DFT results

ordered Sn$_{0.25}$Ge$_{0.125}$Si$_{0.625}$ (Pm, monoclinic) (+4.5% equibiaxial strain in (100), other strain components zero) was studied in LDA, where its E$_{strain}$ equals 47.59 meV/atom and its average in-plane stress (tensile positive) equals 6.589 GPa.

Within PET-OMat-S (machine-learned potential), MgMnSeTe (Pm, monoclinic) (-1% uniaxial deformation along [001]) is found to have an E$_{strain}$ of 0.547 meV/atom and a σ (uniaxial, tension positive) of -0.762 GPa.